formula	functional	length of the newly formed Ni–P bond in the first product [Å]	Mayer bond index for the Ni-P bond formed in the first product	partial atomic charge (Hirshfeld) on Ni in product 1 [e]	r_H–C (new bond in product 2) [Å]	BO_Mayer(H–C) of the new bond in product 2
gas-phase protolysis Ni(CH2CHCH2)Cp + PH3 → Ni(CH2CHCH2)(PH2) + CpH	ωB97X-D3(BJ)	2.14	1.01	0.11	1.11	0.92